First-principles data

HSE06@PBE predicts that a (110) slab of orthorhombic ZrGeTe4 (Cmc2_1, #36) (3.8 Å film) has a valence band maximum below the vacuum level of 5.35 eV.
LDA gives a (110) slab of cubic ordered Sn0.5Ge0.5 (F-43m, #216) (4.3 Å film, hydrogen-capped) a valence band maximum below the vacuum level of 5.04 eV.